Relaxed structures from a DFT study of these cases:
- N on O's site with added H near the interface of amorphous Al2O3 on amorphous InGaZnO4
- N on O's site near the interface of amorphous Al2O3 on amorphous InGaZnO4

They can include metastable forms and reference structures, such as a clean host or a free molecule. Learned potentials proposed many of the starting structures, and made any amorphous part.

A periodic cell (Al52Ga20HIn20NO157Zn20, charge +4), relaxed in r2SCAN:
271
Lattice="11 0 0 0 11 0 0 0 25.6374" pbc="T T T"
O 10.97 2.643 0.136
O 0.322 10.034 0.1
O 7.504 9.108 0.23
In 2.02 3.573 0.363
Ga 9.16 3.087 0.655
Zn 3.701 0.704 0.762
O 4.871 5.874 0.944
In 3.747 8.033 0.896
In 9.415 8.988 1.046
Zn 6.542 10.53 0.989
O 8.63 4.788 1.135
Ga 6.638 4.945 1.144
O 1.599 7.979 1.109
O 6.109 3.101 1.257
In 0.348 6.305 1.288
O 3.068 2.327 1.682
O 3.463 10 1.783
O 0.614 0.783 1.857
Zn 1.519 9.924 1.892
O 0.954 4.517 2.167
N 4.147 5.685 2.16
O 9.391 2.186 2.268
Zn 0.279 2.695 2.425
O 5.783 0.33 2.488
O 9.751 7.328 2.457
O 8.767 10.383 2.488
Ga 6.031 2.111 2.747
O 4.298 7.077 2.773
O 6.789 5.567 2.938
Zn 8.746 5.611 3.002
Ga 10.256 0.314 3.072
Ga 2.899 2.079 3.511
O 0.317 9.658 3.461
O 1.119 6.731 3.595
Zn 4.932 4.627 3.842
O 6.134 9.08 3.767
O 4.646 2.634 3.876
In 4.405 10.22 3.91
Ga 1.359 4.903 4.011
Ga 10.745 7.926 3.958
Zn 8.889 2.714 4.068
O 1.39 2.955 4.118
O 7.206 1.925 4.173
Zn 2.965 7.079 4.244
In 7.411 10.695 4.214
O 2.781 0.453 4.311
In 6.193 7.132 4.292
O 9.524 4.467 4.388
O 10.179 1.226 4.688
O 3.155 5.125 4.658
O 3.106 8.821 4.983
Zn 1.532 10.047 4.966
O 8.04 6.89 5.172
O 5.775 0.323 5.513
O 6.118 4.164 5.503
Ga 5.635 2.287 5.654
Zn 0.097 2.924 5.685
O 10.687 8.104 5.743
O 8.592 10.112 5.797
O 0.829 4.914 5.884
In 8.357 4.978 6.043
O 5.026 6.798 6.033
O 3.897 2.372 6.457
In 2.724 4.165 6.531
O 0.91 10.665 6.701
In 9.868 0.479 6.776
Zn 0.307 6.533 6.777
In 8.735 8.206 6.755
Zn 2.642 0.879 6.956
O 9.594 2.646 6.978
In 3.902 8.237 6.964
O 1.401 2.56 7.14
Zn 5.664 5.341 7.27
O 4.014 10.311 7.305
O 9.496 6.237 7.472
O 1.835 7.624 7.565
In 6.32 10.761 7.554
O 6.06 1.962 7.755
O 7.423 4.471 7.817
O 6.945 8.754 7.791
Ga 0.862 9.221 7.868
O 4.032 4.484 8.111
O 8.32 0.391 8.272
Ga 4.382 2.608 8.39
O 10.138 8.887 8.447
In 7.993 2.561 8.463
In 0.192 3.052 8.768
O 3.252 1.181 9.006
O 10.827 0.989 9.129
Zn 8.529 5.504 9.062
O 4.213 8.335 9.115
O 5.906 6.093 9.173
Ga 3.822 10.226 9.212
O 1.91 9.708 9.355
O 9.442 3.801 9.649
Zn 2.236 7.577 9.599
In 6.304 8.092 9.652
O 5.6 10.651 9.728
Zn 1.507 0.524 9.91
O 1.704 3.829 9.958
Ga 9.985 7.88 10.038
In 9.246 0.162 10.244
Ga 4.673 5.191 10.164
O 8.296 7.06 10.211
O 4.662 3.212 10.272
O 0.473 6.873 10.35
O 7.767 1.776 10.503
Zn 5.889 1.394 10.639
O 3.183 6.292 10.694
Ga 2.93 2.885 11.078
O 9.683 9.345 11.169
O 2.09 1.328 11.525
In 1.232 5.226 11.547
In 9.113 2.966 11.653
O 3.379 9.321 11.726
O 5.425 5.872 11.898
Zn 7.491 6.303 11.938
Ga 4.207 7.447 11.875
O 5.874 8.474 11.913
O 9.996 0.974 12.137
O 0.021 3.46 12.294
O 5.073 1.208 12.354
Zn 4.943 10.306 12.375
O 2.872 4.082 12.462
O 8.182 4.62 12.456
Ga 0.744 1.295 12.76
Ga 9.754 8.947 12.96
O 8.277 7.761 13.201
Ga 2.219 9.112 13.161
Zn 4.385 4.83 13.311
O 0.489 8.25 13.299
O 3.213 7.344 13.405
O 0.525 5.528 13.542
Ga 5.934 2.002 13.722
O 7.819 2.152 13.731
Ga 6.662 8.454 13.723
O 1.39 10.753 13.679
O 5.891 3.815 13.987
Al 10.994 3.916 14.069
Al 7.725 4.064 14.061
O 6.254 10.206 14.063
O 0.464 2.135 14.394
O 9.482 10.036 14.428
Al 0.618 6.943 14.501
In 9.357 1.141 14.816
O 9.364 3.795 14.887
O 2.966 9.242 15.008
O 7.422 5.567 15.069
O 4.074 5.671 15.247
Al 3.569 7.513 15.208
O 5.694 7.618 15.18
O 5.361 1.468 15.44
Al 1.764 10.471 15.407
O 10.195 7.254 15.488
O 1.921 6.738 15.641
Al 6.237 10.952 15.665
O 3.011 3.303 15.762
Al 5.757 5.712 15.788
O 0.657 4.18 15.87
Al 2.409 4.987 15.94
Al 9.786 9.007 15.852
Al 8.657 6.502 15.964
Al 1.319 2.434 16.081
O 7.875 0.345 16.262
O 2.15 0.901 16.292
O 8.181 8.263 16.25
O 0.36 9.735 16.318
Al 4.545 2.738 16.443
O 10.456 1.892 16.672
Al 9.764 3.601 16.69
O 5.661 4.129 16.787
O 5.543 9.783 16.783
Al 6.521 8.245 16.856
O 8.947 5.209 17.197
O 3.883 7.705 17.18
O 8.056 2.903 17.302
O 6.592 6.436 17.363
Al 7.212 4.417 17.601
O 2.361 5.217 17.716
Al 7.933 1.235 17.797
Al 4.161 9.336 17.759
O 2.697 10.15 17.853
O 4.21 1.895 17.974
O 1.535 2.574 18.035
Al 0.906 9.648 18.032
Al 2.601 6.893 18.116
Al 2.574 1 18.153
O 1.226 7.93 18.398
O 10.393 3.647 18.505
O 6.867 8.6 18.639
O 6.484 0.675 18.676
Al 10.862 1.835 18.656
Al 1.246 4.26 18.727
O 10.172 9.227 18.675
O 0.851 0.26 18.853
O 9.259 0.904 18.924
Al 7.243 6.873 19.08
Al 9.483 5.091 19.194
O 8.994 6.843 19.157
Al 10.645 7.558 19.25
O 7.349 4.833 19.327
O 0.288 5.747 19.433
Al 4.998 1.553 19.557
O 4.702 9.367 19.575
Al 6.456 10.132 19.596
O 3.469 6.715 19.698
Al 9.457 10.371 19.799
O 3.298 0.827 20.042
O 2.251 4.133 20.235
O 6.043 6.644 20.398
Al 4.687 7.746 20.414
O 0.545 2.021 20.476
O 5.761 2.891 20.562
O 7.916 9.98 20.635
Al 1.109 0.285 20.713
Al 6.091 4.76 20.759
O 9.612 4.824 20.943
Al 2.975 5.558 20.949
O 2.098 9.695 20.873
O 5.614 0.317 20.953
O 10.841 7.717 20.99
Al 3.828 10.357 21.109
O 10.47 10.588 21.183
Al 0.088 5.888 21.433
Al 1.53 3.053 21.453
Al 1.357 8.301 21.707
O 4.427 4.901 21.781
O 1.871 6.587 21.818
Al 6.463 1.76 21.897
O 4.128 8.487 21.899
O 8.185 2.33 21.976
Al 8.679 4.012 22.107
O 7.143 4.9 22.218
O 0.777 4.3 22.384
Al 7.824 9.975 22.398
O 1.256 0.494 22.533
O 2.877 2.57 22.567
Al 10.758 10.426 22.944
Al 4.207 3.624 23.025
O 4.002 10.933 22.972
O 10.3 6.197 23.078
O 6.427 9.218 23.082
O 7.204 0.502 23.159
O 9.225 9.269 23.176
O 5.604 2.576 23.316
O 0.758 8.936 23.277
Al 2.644 0.995 23.38
Al 8.81 1.82 23.648
Al 4.217 8.094 23.608
O 9.469 3.642 23.67
Al 6.758 5.712 23.729
Al 9.543 7.596 23.75
Al 10.897 4.703 23.839
Al 5.553 10.701 23.889
O 5.449 6.875 23.958
O 10.145 0.719 24.067
O 7.914 7.005 24.161
O 2.78 7.958 24.568
Al 6.642 8.228 24.558
O 3.7 4.085 24.699
O 6.531 4.466 24.913
Al 1.096 8.507 25.003
O 5.034 9.153 24.985
O 2.153 1.149 25.063
Al 6.25 2.606 25.104
O 7.985 2.111 25.2
H 4.188 4.789 25.186
O 0.886 5.152 25.203
O 5.471 0.836 25.33
O 10.415 7.668 25.32
Al 0.378 0.866 25.572

A periodic cell (Al52Ga20HIn20NO157Zn20, charge +5, net moment 1 μB), relaxed in r2SCAN:
271
Lattice="11 0 0 0 11 0 0 0 25.6374" pbc="T T T"
O 10.923 2.643 0.148
O 0.319 10.047 0.081
O 7.487 9.107 0.239
In 1.98 3.517 0.299
Ga 9.134 3.075 0.693
Zn 3.681 0.752 0.75
In 3.711 8.193 0.8
O 4.835 5.956 0.914
Zn 6.516 10.543 0.959
O 1.583 7.982 1.066
In 9.392 8.966 1.055
O 8.595 4.773 1.23
Ga 6.665 4.895 1.175
O 6.093 3.086 1.274
In 0.335 6.298 1.274
O 3.072 2.357 1.68
O 0.61 0.788 1.848
O 3.445 10.061 1.774
Zn 1.497 9.935 1.872
O 1.01 4.518 2.14
N 4.231 5.81 2.098
O 9.394 2.175 2.297
Zn 0.287 2.703 2.427
O 5.817 0.304 2.509
O 9.748 7.301 2.476
O 8.791 10.364 2.501
O 4.128 7.083 2.628
Ga 6.049 2.088 2.768
O 6.655 5.53 2.996
Ga 10.277 0.303 3.078
Zn 8.696 5.626 3.114
Ga 2.931 2.087 3.507
O 0.343 9.644 3.462
O 1.152 6.72 3.582
O 6.136 9.022 3.734
O 4.679 2.644 3.891
In 4.431 10.221 3.926
Ga 1.398 4.891 3.987
Ga 10.774 7.91 3.959
Zn 8.901 2.68 4.108
O 1.414 2.954 4.112
Zn 5.071 4.599 4.089
O 7.218 1.888 4.197
In 7.435 10.651 4.206
O 2.805 0.452 4.294
Zn 2.977 7.061 4.287
O 9.553 4.431 4.399
In 6.282 7.152 4.437
O 3.23 5.112 4.611
O 10.216 1.204 4.699
O 3.153 8.803 4.983
Zn 1.566 10.041 4.959
O 8.14 6.792 5.177
O 5.797 0.256 5.511
O 6.215 4.085 5.617
Ga 5.676 2.216 5.704
Zn 0.127 2.914 5.682
O 10.728 8.077 5.745
O 8.622 10.068 5.789
O 0.896 4.917 5.859
In 8.479 4.874 6.141
O 5.042 6.744 6.064
O 3.915 2.333 6.451
In 2.759 4.135 6.519
O 0.942 10.65 6.694
In 9.891 0.47 6.768
Zn 0.368 6.518 6.787
In 8.799 8.172 6.78
O 9.558 2.682 6.92
Zn 2.657 0.859 6.979
In 3.929 8.217 6.992
O 1.408 2.555 7.142
O 4.039 10.289 7.314
Zn 5.718 5.306 7.354
O 9.571 6.202 7.506
O 1.872 7.617 7.57
In 6.352 10.716 7.566
O 6.082 1.928 7.747
O 6.972 8.698 7.775
O 7.469 4.476 7.906
Ga 0.894 9.214 7.873
O 4.054 4.452 8.089
O 8.349 0.376 8.253
Ga 4.407 2.594 8.403
In 8.014 2.541 8.479
O 10.17 8.873 8.45
In 0.246 3.041 8.802
O 3.279 1.163 9.012
O 10.856 0.969 9.081
Zn 8.616 5.481 9.126
O 4.236 8.322 9.13
O 5.901 6.086 9.215
Ga 3.847 10.21 9.227
O 1.932 9.697 9.361
Zn 2.26 7.56 9.615
O 9.49 3.758 9.662
In 6.33 8.082 9.671
O 5.642 10.621 9.711
Zn 1.522 0.508 9.92
O 1.752 3.826 9.972
Ga 10.017 7.874 10.054
In 9.284 0.15 10.229
Ga 4.706 5.18 10.24
O 8.325 7.055 10.221
O 4.69 3.207 10.277
O 0.498 6.856 10.35
O 7.79 1.751 10.496
Zn 5.926 1.344 10.656
O 3.204 6.285 10.72
Ga 2.967 2.871 11.097
O 9.704 9.34 11.167
O 2.101 1.324 11.524
In 1.26 5.217 11.566
In 9.124 2.942 11.675
O 3.39 9.331 11.731
O 5.442 5.874 11.942
Ga 4.221 7.454 11.894
O 5.885 8.474 11.917
Zn 7.513 6.308 11.962
O 10.03 0.969 12.093
O 0.037 3.458 12.302
O 5.077 1.209 12.352
O 8.194 4.612 12.446
Zn 4.931 10.306 12.43
O 2.898 4.072 12.473
Ga 0.755 1.304 12.763
Ga 9.762 8.958 12.964
O 8.287 7.77 13.202
Ga 2.218 9.117 13.163
Zn 4.389 4.829 13.346
O 0.49 8.254 13.3
O 3.208 7.355 13.409
O 0.537 5.529 13.551
Ga 5.95 2.001 13.719
O 7.839 2.146 13.714
Ga 6.671 8.456 13.73
O 1.391 10.758 13.678
O 5.907 3.808 13.987
Al 10.993 3.92 14.076
Al 7.73 4.071 14.058
O 6.251 10.21 14.063
O 0.45 2.132 14.399
O 9.475 10.046 14.427
Al 0.615 6.949 14.507
In 9.359 1.146 14.844
O 9.361 3.802 14.888
O 2.969 9.254 15.009
O 7.418 5.58 15.057
O 4.072 5.677 15.246
Al 3.568 7.524 15.21
O 5.688 7.626 15.176
O 5.36 1.473 15.434
Al 1.762 10.479 15.408
O 10.19 7.261 15.491
O 1.919 6.748 15.649
Al 6.234 10.959 15.665
O 3.005 3.31 15.755
Al 5.755 5.721 15.788
O 0.651 4.184 15.873
Al 2.404 4.992 15.938
Al 9.776 9.015 15.853
Al 8.65 6.51 15.963
Al 1.314 2.441 16.084
O 8.169 8.271 16.243
O 7.869 0.348 16.267
O 2.145 0.911 16.291
O 0.351 9.748 16.31
Al 4.538 2.743 16.437
O 10.446 1.898 16.677
Al 9.754 3.609 16.692
O 5.654 4.135 16.78
O 5.536 9.793 16.778
Al 6.511 8.252 16.853
O 8.935 5.213 17.195
O 3.877 7.715 17.171
O 8.046 2.909 17.297
O 6.584 6.442 17.357
Al 7.2 4.419 17.6
O 2.352 5.224 17.711
Al 4.144 9.351 17.739
Al 7.92 1.245 17.8
O 2.678 10.158 17.847
O 4.198 1.903 17.969
O 1.523 2.58 18.036
Al 0.889 9.66 18.025
Al 2.583 6.905 18.093
Al 2.561 1.008 18.153
O 1.207 7.94 18.387
O 10.381 3.654 18.505
O 6.851 8.605 18.636
O 6.468 0.69 18.675
Al 10.848 1.841 18.656
Al 1.232 4.271 18.716
O 10.15 9.237 18.658
O 0.834 0.267 18.855
O 9.244 0.915 18.926
O 8.977 6.849 19.144
Al 7.23 6.879 19.073
Al 9.468 5.099 19.185
Al 10.624 7.566 19.23
O 7.332 4.836 19.327
O 0.271 5.756 19.425
O 4.685 9.388 19.55
Al 4.981 1.564 19.552
Al 6.437 10.141 19.581
O 3.451 6.73 19.679
Al 9.436 10.375 19.789
O 3.283 0.836 20.035
O 2.234 4.148 20.225
O 6.027 6.652 20.389
Al 4.677 7.76 20.375
O 0.525 2.025 20.481
O 5.737 2.903 20.567
O 7.893 9.99 20.626
Al 1.081 0.29 20.716
Al 6.071 4.775 20.753
O 9.589 4.839 20.938
Al 2.955 5.58 20.932
O 2.076 9.706 20.876
O 5.595 0.326 20.954
O 10.81 7.727 20.972
Al 3.812 10.363 21.09
O 10.443 10.592 21.178
Al 1.509 3.072 21.436
Al 0.067 5.903 21.414
Al 1.319 8.312 21.691
O 4.404 4.918 21.769
O 1.85 6.606 21.805
Al 6.446 1.774 21.889
O 4.132 8.513 21.859
O 8.166 2.341 21.98
Al 8.654 4.027 22.099
O 7.113 4.906 22.228
O 0.757 4.314 22.374
Al 7.786 9.992 22.383
O 1.222 0.483 22.547
O 2.854 2.569 22.543
Al 10.714 10.434 22.938
Al 4.185 3.623 22.986
O 3.976 10.943 22.977
O 10.282 6.217 23.065
O 6.392 9.231 23.077
O 7.169 0.516 23.16
O 9.176 9.292 23.178
O 5.591 2.597 23.318
O 0.681 8.92 23.26
Al 2.614 1.006 23.367
Al 4.223 8.134 23.559
Al 8.796 1.851 23.651
O 9.443 3.665 23.668
Al 6.735 5.728 23.734
Al 9.529 7.62 23.73
Al 10.872 4.724 23.818
Al 5.536 10.734 23.872
O 5.426 6.899 23.962
O 10.114 0.732 24.07
O 7.898 7.016 24.155
O 2.764 8.046 24.505
Al 6.637 8.245 24.55
O 3.671 4.076 24.665
O 6.505 4.499 24.951
Al 1.06 8.518 24.974
O 5.03 9.189 24.982
O 2.121 1.221 25.053
Al 6.225 2.618 25.101
H 4.153 4.793 25.12
O 7.962 2.136 25.207
O 0.862 5.142 25.192
O 5.45 0.856 25.333
O 10.385 7.672 25.32
Al 0.34 0.871 25.56

A periodic cell (Al52Ga20HIn20NO157Zn20, charge +6), relaxed in HSE06:
271
Lattice="11 0 0 0 11 0 0 0 25.6374" pbc="T T T"
O 0.296 10.058 0.048
O 10.935 2.631 0.118
In 1.953 3.502 0.246
O 7.483 9.09 0.265
Zn 3.636 0.803 0.715
Ga 9.187 3.015 0.697
O 4.018 6.098 0.732
In 3.615 8.363 0.671
Zn 6.39 10.483 0.912
O 1.555 7.97 0.977
In 9.376 8.945 1.057
In 0.311 6.282 1.199
O 6.169 3.03 1.308
O 8.734 4.725 1.293
Ga 6.886 4.756 1.251
O 3.062 2.404 1.661
O 3.414 10.12 1.734
O 0.619 0.791 1.817
Zn 1.479 9.956 1.838
N 4.131 5.991 1.944
O 1.018 4.535 2.106
O 9.433 2.128 2.298
Zn 0.324 2.698 2.436
O 5.83 0.224 2.529
O 4.152 7.114 2.522
O 9.815 7.279 2.475
O 8.848 10.303 2.541
Ga 6.085 1.998 2.78
O 6.577 5.556 2.919
Ga 10.309 0.293 3.066
Zn 8.742 5.692 3.235
Ga 2.965 2.08 3.485
O 0.407 9.642 3.457
O 1.276 6.737 3.562
O 6.137 8.971 3.771
O 4.721 2.599 3.874
Ga 1.468 4.897 3.93
Ga 10.88 7.904 3.924
In 4.479 10.229 4.004
Zn 8.926 2.622 4.118
O 1.463 2.968 4.095
Zn 5.167 4.523 4.133
O 7.259 1.802 4.185
In 7.477 10.587 4.205
O 2.842 0.439 4.252
O 9.562 4.377 4.423
Zn 3.044 7.026 4.402
O 3.321 5.085 4.525
In 6.313 7.144 4.527
O 10.28 1.181 4.688
O 3.207 8.791 4.995
Zn 1.61 10.055 4.961
O 8.171 6.702 5.128
O 5.855 0.212 5.532
O 6.302 4.011 5.621
Ga 5.712 2.16 5.737
Zn 0.133 2.967 5.677
O 10.743 8.031 5.703
O 0.992 4.942 5.802
O 8.654 10.032 5.795
O 5.035 6.721 6.083
In 8.501 4.797 6.17
O 3.936 2.284 6.427
In 2.797 4.078 6.457
In 9.912 0.469 6.733
O 0.959 10.635 6.697
O 9.508 2.663 6.844
Zn 0.407 6.506 6.771
In 8.861 8.144 6.783
Zn 2.656 0.86 7.02
In 3.946 8.212 7.031
O 1.399 2.581 7.14
O 4.07 10.273 7.3
Zn 5.731 5.284 7.424
O 9.597 6.172 7.468
O 1.901 7.622 7.576
In 6.422 10.687 7.586
O 6.109 1.91 7.75
O 7.03 8.663 7.783
O 7.49 4.471 7.937
Ga 0.93 9.219 7.897
O 4.063 4.409 8.013
O 8.41 0.372 8.245
Ga 4.435 2.593 8.413
In 8.05 2.527 8.473
O 10.216 8.829 8.451
In 0.325 3.012 8.861
O 3.307 1.159 9.006
O 10.923 0.957 9.096
Zn 8.688 5.465 9.125
O 4.284 8.33 9.133
Ga 3.898 10.216 9.2
O 5.892 6.068 9.263
O 1.987 9.692 9.366
O 9.542 3.723 9.633
Zn 2.286 7.551 9.637
In 6.358 8.051 9.678
O 5.686 10.62 9.679
Zn 1.574 0.478 9.979
O 1.781 3.848 10.008
Ga 10.044 7.875 10.08
In 9.343 0.163 10.23
O 8.363 7.035 10.222
O 4.689 3.237 10.277
Ga 4.748 5.185 10.356
O 0.522 6.857 10.384
O 7.844 1.746 10.482
Zn 5.999 1.295 10.678
O 3.244 6.31 10.757
Ga 2.989 2.893 11.122
O 9.72 9.349 11.175
O 2.121 1.352 11.556
In 1.28 5.231 11.611
In 9.157 2.949 11.674
O 3.392 9.333 11.791
Ga 4.234 7.476 11.938
O 5.893 8.476 11.918
O 5.466 5.89 12.008
Zn 7.555 6.308 11.991
O 10.078 0.996 12.062
O 0.036 3.511 12.316
O 5.132 1.212 12.353
O 8.191 4.586 12.445
O 2.928 4.099 12.48
Zn 4.909 10.318 12.495
Ga 0.776 1.292 12.797
Ga 9.765 8.966 12.979
O 8.287 7.789 13.204
Ga 2.213 9.102 13.208
O 0.482 8.255 13.341
Zn 4.4 4.834 13.396
O 3.208 7.354 13.443
O 0.575 5.537 13.597
Ga 5.973 2.001 13.741
O 7.86 2.14 13.738
Ga 6.67 8.456 13.739
O 1.396 10.754 13.705
O 5.923 3.803 14.009
Al 10.989 3.933 14.094
Al 7.74 4.069 14.068
O 6.239 10.203 14.083
O 0.434 2.142 14.405
O 9.466 10.058 14.435
Al 0.607 6.955 14.554
In 9.35 1.146 14.882
O 9.361 3.824 14.903
O 2.958 9.249 15.041
O 7.417 5.582 15.061
Al 3.566 7.518 15.234
O 5.683 7.62 15.18
O 4.065 5.675 15.271
O 5.352 1.47 15.439
Al 1.751 10.474 15.438
O 10.169 7.262 15.519
O 1.915 6.753 15.695
Al 6.226 10.96 15.679
O 2.994 3.31 15.763
Al 5.755 5.707 15.794
O 0.642 4.182 15.895
Al 9.753 9.016 15.859
Al 2.395 4.987 15.953
Al 8.626 6.512 15.992
Al 1.298 2.446 16.094
O 8.146 8.275 16.249
O 7.855 0.352 16.28
O 2.126 0.918 16.298
O 0.326 9.75 16.314
Al 4.524 2.737 16.445
O 10.427 1.9 16.678
Al 9.742 3.61 16.701
O 5.645 4.126 16.787
O 5.525 9.793 16.781
Al 6.483 8.242 16.852
O 8.919 5.207 17.213
O 3.873 7.716 17.175
O 8.037 2.912 17.305
O 6.581 6.43 17.351
Al 7.183 4.414 17.61
O 2.335 5.221 17.719
Al 4.113 9.363 17.709
Al 7.903 1.253 17.805
O 2.641 10.157 17.828
O 4.175 1.9 17.973
O 1.499 2.575 18.044
Al 0.857 9.659 18.025
Al 2.548 6.912 18.062
Al 2.537 1.006 18.158
O 1.175 7.942 18.382
O 10.365 3.649 18.513
O 6.804 8.583 18.639
O 10.117 9.236 18.644
O 6.448 0.704 18.673
Al 10.829 1.837 18.659
Al 1.205 4.271 18.704
O 0.809 0.259 18.863
O 9.225 0.916 18.924
O 8.947 6.847 19.13
Al 7.204 6.863 19.07
Al 9.447 5.101 19.174
Al 10.59 7.566 19.209
O 7.294 4.834 19.338
O 0.238 5.756 19.415
O 4.652 9.411 19.51
Al 6.403 10.143 19.547
Al 4.955 1.561 19.553
O 3.418 6.743 19.655
Al 9.406 10.373 19.773
O 3.262 0.824 20.024
O 2.208 4.16 20.21
Al 4.659 7.769 20.311
O 5.994 6.647 20.381
O 0.505 2.009 20.489
O 5.693 2.911 20.586
O 7.852 9.995 20.599
Al 1.041 0.276 20.722
Al 6.033 4.792 20.764
O 5.571 0.335 20.948
O 9.542 4.857 20.93
Al 2.918 5.601 20.908
O 10.761 7.726 20.947
O 2.042 9.703 20.888
Al 3.788 10.351 21.053
O 10.398 10.59 21.169
Al 1.485 3.082 21.405
Al 0.033 5.909 21.383
Al 1.26 8.312 21.672
O 4.361 4.925 21.753
O 1.811 6.62 21.782
O 4.145 8.541 21.791
Al 6.426 1.795 21.879
O 8.135 2.375 21.985
Al 8.608 4.069 22.102
O 0.736 4.323 22.341
O 7.052 4.924 22.276
Al 7.707 10.011 22.345
O 2.824 2.533 22.491
O 1.175 0.431 22.565
Al 4.154 3.591 22.917
Al 10.636 10.436 22.925
O 10.255 6.228 23.04
O 3.954 10.936 22.975
O 7.12 0.534 23.14
O 6.315 9.255 23.071
O 0.521 8.861 23.229
O 9.081 9.329 23.168
Al 2.576 0.985 23.335
O 5.588 2.635 23.326
Al 4.272 8.276 23.499
Al 8.795 1.901 23.631
O 9.43 3.692 23.649
Al 9.533 7.663 23.677
Al 10.855 4.745 23.775
Al 6.684 5.775 23.775
Al 5.518 10.809 23.856
O 5.392 6.976 24.026
O 10.074 0.749 24.06
O 7.884 7.046 24.118
O 2.751 8.285 24.383
Al 6.657 8.288 24.544
O 3.622 4.019 24.594
Al 1.013 8.55 24.922
O 2.105 1.238 25.022
H 4.053 4.78 25.003
O 5.07 9.283 25.026
Al 6.205 2.636 25.105
O 6.423 4.602 25.079
O 7.954 2.205 25.178
O 0.844 5.128 25.153
O 5.427 0.908 25.329
O 10.341 7.683 25.305
Al 0.333 0.867 25.525
